Simulation summary

1. rock-salt calcium selenide: vdW-DF3-opt2 zone-centre transverse optical phonon frequency 184 cm-1; vs experimental value: zone-centre TO phonon = 168 cm⁻¹